Simulation summary

formula & space group & case & theory & remark & result \\
\hline
hexagonal hafnium (Hf) & P63/mmc, hexagonal & scandium diffusion by exchange with a vacancy, on Hf's site, paired with a vacancy of Hf & optB86b-vdW on r2SCAN geometries & not checked against measurements & 3D migration barrier 0.96 eV; highest saddle-point energy for solute jumps, relative to the most stable solute–vacancy pair 0.77 eV; solute–vacancy binding energy (positive = attractive) 0.00 eV \\
GaAl7N8 & Cm & Re on Al's site, an ordered alloy, on the 4b site with 4 N neighbours at a mean 1.89 Å & G0W0 from r2SCAN + r2SCAN relaxation energies & spin-orbit coupling matters here, and is left out; less sure for a partly filled d or f shell; a charge may not be stable; an unsure finite-size correction; the host's gap may be too narrow; not converged with the cell's size; not checked against measurements & charge-state transition level (4+/3+) referenced to the VBM 0.23 eV \\
α-Al2O3 & R-3c & C on O's site next to Ge on Al's site, in its lowest form at each charge & HSE06 & not checked against measurements & lowest principal elastic dipole moment at charge -1 and EF = Ev (positive sign: defect expands the lattice) 7.3 eV; elastic dipole tensor, middle principal component, q = -1, EF at VBM, positive if the defect expands the lattice 16.9 eV; maximum eigenvalue of the elastic dipole tensor Pij for q = -1 and EF = E_VBM (positive = expansive) 20.2 eV \\
α-germanium & - & N_Ge-O_i associate, at the measured lattice, charge +1, Cs symmetry & HSE06 & - & average O–Ge bond length (2 bonds of the defect O, 64-site supercell, single k-point) 1.761 Å; average N–Ge bond length (2 bonds of the defect N, 64-site supercell, single k-point) 2.042 Å \\
monoclinic hafnium oxide & P21/c, monoclinic & Sn_Hf-Li_i associate, charge -1, atom: O with 1 Li at 1.93 Å and 3 Hf at 2.14 to 2.25 Å, 1.9 Å from the defect & PBEsol ΔSCF on r2SCAN geometries & such values missed their lab check & O 1s binding energy shift with respect to the corresponding site in the pristine bulk -0.68 eV; O 1s core-level shift with respect to the site-averaged pristine bulk value -0.44 eV \\
B4 zinc oxide & - & Cr_Zn, charge +2, 2 unpaired electrons & HSE06 & - & on-site force constant of Cr along the softest direction 27.9 eV/Å²; on-site force constant of Cr along the intermediate principal axis 30.4 eV/Å²; maximum principal value of the onsite force-constant tensor Φii of the chromium atom 30.4 eV/Å² \\
short-circuited Mo(110)/wurtzite Al0.67Sc0.33N(0001)/Mo(110) capacitor & - & 8 cation planes thick, ordered alloy with zigzag chains of the rarer cation, bcc Mo strained to fit the film, single domain, with In in place of all the outermost cations at its top interface, polarized toward the top interface & r2SCAN+rVV10 & not checked against measurements; an interface reacted & normal component of the zero-field polarization for the geometry of the film's central layers, measured from the centrosymmetric layered hexagonal structure 106.2 μC cm⁻²; dielectric displacement at the film centre 106.9 μC cm⁻²; out-of-plane strain at the film centre with respect to bulk constrained to the same in-plane lattice 0.2 % \\
elementary step SiF2* + * → SiF* + F* on Pt(111) & - & - & harmonic transition-state theory on r2SCAN+rVV10//rev-vdW-DF2 & the same calculation in rev-vdW-DF2 missed its lab check on barriers & decadic logarithm of the forward rate coefficient in s⁻¹ at 200 °C -4.7; decadic logarithm of the forward rate coefficient in s⁻¹ at 300 °C -1.7; decadic logarithm of the forward rate coefficient in s⁻¹ at 400 °C 0.4; log10 of the backward rate constant in site⁻¹ s⁻¹ at 300 °C and unit coverages 12.3; log10 γ at 300 °C, γ = reaction probability per gas-surface collision 0.0 \\
reaction Ir(EtCp)(chd)(g) + 39/2 O3(g) → Ir(s) + C6H6(g) + 7 CO2(g) + 39/2 O2(g) + 11/2 H2O(g) & - & chd: 1,3-cyclohexadiene & optB88-vdW//rev-vdW-DF2 & this method missed its lab check, putting depositions too far uphill & ΔEel for the reaction -67.91 eV; Gibbs reaction energy at 200 °C, all gases at 1 bar each -76.36 eV; Gibbs reaction energy at 300 °C, all gases at 1 bar each -78.18 eV; Gibbs reaction energy at 400 °C, all gases at 1 bar each -79.95 eV \\
a-InGaZnO (In:Ga:Zn = 1:1:4) & - & In atom (bonded to 6 O at 2.10 to 2.37 Å), defect-free, quenched sample 6 & HSE06 on r2SCAN geometries & such values missed their lab check, which had only other elements; a learned potential made the glass & QCC C_Q for In-115 176 MHz \\
Mo on an Al site at the Σ9 (221)[1-10] symmetric tilt grain boundary of CsCl-structured NiAl & - & substituting on the most open Al site, one solute atom per 0.74 nm² & r²SCAN & not checked against measurements & solute segregation energy, referenced to a substitutional site in bulk NiAl (negative values favour segregation) -0.45 eV \\
a-InGaZnO (In:Ga:Zn = 1:1:2) & - & Zn atom (neighbours O at 2.00, 2.07, 2.15 and 2.34 Å; H at 1.64 Å; nearest metal In at 3.02 Å; 1.64 Å from the defect) at an O vacancy holding one H (charge -1; as H on metal; the missing O was bonded to 1 In and 3 Zn; nearest metals Zn at 1.7 Å, In at 1.8 Å, Zn at 2.2 Å, Zn at 2.5 Å and Zn at 3.5 Å) & LAK on r2SCAN geometries & such values missed their lab check; a learned potential made the glass; it may ionize in a larger cell; metals trap two of the electrons, and in HSE06 such forms are almost never as stable as charge +1 & ⁶⁷Zn quadrupole coupling C_Q (eQV_zz/h) -18.7 MHz; electric-field-gradient (EFG) asymmetry η 0.39 \\
reaction SiH3N(CH3)2* → SiH2N(CH3)2* + H* on Si-terminated CoSi2(111) precovered with 0.7 iPr-dad per nm² & - & 1.49 nm² cell, iPr-dad: 1,4-diisopropyl-1,4-diazabutadiene & r2SCAN+rVV10//rev-vdW-DF2 & the same calculation in rev-vdW-DF2 missed its lab check on clean surfaces' barriers; the clean surface was searched harder than the layer; the saddle is mainly another motion than the bond's breaking; the clean surface's cell may differ in width; the clean surface's value is doubtful & transition-state energy relative to that on the clean surface, both referenced to the gas phase 0.29 eV \\
tetragonal hafnium silicate (HfSiO4) & I41/amd, tetragonal & Al_Si-Si_Hf associate, charge 0, spin 1/2, about C1 symmetry, nucleus: Si with 6 O at 1.78 to 1.93 Å and 1 Si at 2.62 Å, part of the defect, 1.78 Å from the atom with the most spin & r2SCAN on HSE06 geometries & a lower, rearranged state exists; the isotropic part lacks core polarization & ²⁹Si Fermi contact term 20.9 MHz; ²⁹Si anisotropic hyperfine parameter b (with A∥ = a + 2b) -0.32 MHz \\
Al3Zr & I4/mmm & free-standing 0.96 nm diameter [110] nanowire, D023 structure, 24 atoms per repeat, as Al18Zr6 & PBEsol on rescaled r2SCAN geometries & functionals differ widely on its moments & highest atom-resolved magnetic moment 0.00 Bohr magnetons \\
amorphous In-Ga oxide (In:Ga = 1:2) & - & Ga atom (bonded to 4 O; 2.98 Å from the defect) at an O vacancy holding one H (charge +1; as H on metal; the missing O was bonded to 2 In and 1 Ga; nearest metals Ga at 1.9 Å, In at 2.7 Å, Ga at 3.0 Å, Ga at 3.2 Å and In at 3.2 Å) & HSE06 on r2SCAN geometries & such values missed their lab check; a learned potential made the glass & ⁷¹Ga QCC (C_Q) 24.7 MHz \\